Calculated properties

Ti3Ga7 (space group C2/m) was studied in r2SCAN, where its interband ε2 at 3 eV equals 18 and its interband ε2 at 5 eV equals 17.

CeCuGa3 (space group I4mm) was studied in r2SCAN, where its interband ε2 at 3 eV equals 18 and its interband ε2 at 5 eV equals 8.1.

Within r2SCAN, Nb6O13 (space group C2/m) is found to have an interband ε2 at 0.5 eV of 8.0, an interband ε2 at 0.75 eV of 12, an interband ε2 at 1 eV of 7.5, an interband ε2 at 1.25 eV of 5.8, an interband ε2 at 1.5 eV of 5.9 and an interband ε2 at 2 eV of 3.7.

Within r2SCAN, Y6BiP3Se2 (space group C2/m) is found to have an interband ε2 at 0.5 eV of 5.1, an interband ε2 at 0.75 eV of 2.3, an interband ε2 at 1 eV of 2.9, an interband ε2 at 1.25 eV of 2.9, an interband ε2 at 1.5 eV of 3.8 and an interband ε2 at 2 eV of 5.1.

Sc4RhPt2Ag (space group R-3m) was studied in r2SCAN, where its interband ε2 at 0.5 eV equals 121, its interband ε2 at 0.75 eV equals 59, its interband ε2 at 1 eV equals 25, its interband ε2 at 1.25 eV equals 13, its interband ε2 at 1.5 eV equals 9.7 and its interband ε2 at 2 eV equals 8.4.

MgPd3Au2 (space group P-62m) was studied in r2SCAN, where its interband ε2 at 3 eV equals 11 and its interband ε2 at 5 eV equals 4.6.

Within r2SCAN, Y4AgGa3 (space group P4/mmm) is found to have an interband ε2 at 0.5 eV of 26, an interband ε2 at 0.75 eV of 22, an interband ε2 at 1 eV of 23, an interband ε2 at 1.25 eV of 36, an interband ε2 at 1.5 eV of 34 and an interband ε2 at 2 eV of 22.

Within r2SCAN, CaNi5In7 (space group Imm2) is found to have an interband ε2 at 0.5 eV of 87, an interband ε2 at 0.75 eV of 57, an interband ε2 at 1 eV of 44, an interband ε2 at 1.25 eV of 29, an interband ε2 at 1.5 eV of 19 and an interband ε2 at 2 eV of 16.

CaLaPd5Sb2 (space group P4/mmm) was studied in r2SCAN, where its interband ε2 at 3 eV equals 9.9 and its interband ε2 at 5 eV equals 5.7.

Zr2BiS (space group R3m) was studied in r2SCAN, where its interband ε2 at 0.5 eV equals 34, its interband ε2 at 0.75 eV equals 23, its interband ε2 at 1 eV equals 28, its interband ε2 at 1.25 eV equals 29, its interband ε2 at 1.5 eV equals 29 and its interband ε2 at 2 eV equals 23.

Zr6TiGa2 (space group P-62m) was studied in r2SCAN, where its interband ε2 at 0.5 eV equals 80, its interband ε2 at 0.75 eV equals 47, its interband ε2 at 1 eV equals 38, its interband ε2 at 1.25 eV equals 36, its interband ε2 at 1.5 eV equals 30 and its interband ε2 at 2 eV equals 22.

Pb2MgReO6 (space group Fm-3m) was studied in r2SCAN, where its interband ε2 at 3 eV equals 3.7 and its interband ε2 at 5 eV equals 5.0.

MgZr8 (space group I4/mmm) was studied in r2SCAN, where its interband ε2 at 0.5 eV equals 116, its interband ε2 at 0.75 eV equals 73, its interband ε2 at 1 eV equals 53, its interband ε2 at 1.25 eV equals 33, its interband ε2 at 1.5 eV equals 25 and its interband ε2 at 2 eV equals 19.

Cu2Sn3 (space group R-3c) was studied in r2SCAN, where its interband ε2 at 3 eV equals 7.1 and its interband ε2 at 5 eV equals 4.4.

Within r2SCAN, Fe6GaGe (space group P4/mmm) is found to have an interband ε2 at 0.5 eV of 55, an interband ε2 at 0.75 eV of 37, an interband ε2 at 1 eV of 42, an interband ε2 at 1.25 eV of 37, an interband ε2 at 1.5 eV of 32 and an interband ε2 at 2 eV of 27.

Within r2SCAN, Pd3Zn8 (space group C2/m) is found to have an interband ε2 at 0.5 eV of 85, an interband ε2 at 0.75 eV of 56, an interband ε2 at 1 eV of 28, an interband ε2 at 1.25 eV of 17, an interband ε2 at 1.5 eV of 16 and an interband ε2 at 2 eV of 14.

RhPt3 (space group Cmmm) was studied in r2SCAN, where its interband ε2 at 3 eV equals 12 and its interband ε2 at 5 eV equals 4.3.

Within r2SCAN, Au5Zn2Al (space group Pbam) is found to have an interband ε2 at 3 eV of 6.8 and an interband ε2 at 5 eV of 4.0.

Ag3Bi3AlS8 (space group R-3m) was studied in r2SCAN, where its interband ε2 at 0.5 eV equals 9.4, its interband ε2 at 0.75 eV equals 7.1, its interband ε2 at 1 eV equals 3.1, its interband ε2 at 1.25 eV equals 1.9, its interband ε2 at 1.5 eV equals 0.77 and its interband ε2 at 2 eV equals 5.0.

Within r2SCAN, Pd5In6 (space group Immm) is found to have an interband ε2 at 3 eV of 9.6 and an interband ε2 at 5 eV of 7.2.

Within r2SCAN, Zr4SnSiC2 (space group P-6m2) is found to have an interband ε2 at 3 eV of 14 and an interband ε2 at 5 eV of 9.4.

Within r2SCAN, Ca3PtZn8 (space group R-3m) is found to have an interband ε2 at 3 eV of 6.0 and an interband ε2 at 5 eV of 5.7.

Within r2SCAN, CoPt2 (space group I4/mmm) is found to have an interband ε2 at 3 eV of 14 and an interband ε2 at 5 eV of 6.5.

Ca2Ni3ZnP4 (space group P-4m2) was studied in r2SCAN, where its interband ε2 at 0.5 eV equals 65, its interband ε2 at 0.75 eV equals 37, its interband ε2 at 1 eV equals 28, its interband ε2 at 1.25 eV equals 16, its interband ε2 at 1.5 eV equals 10 and its interband ε2 at 2 eV equals 7.8.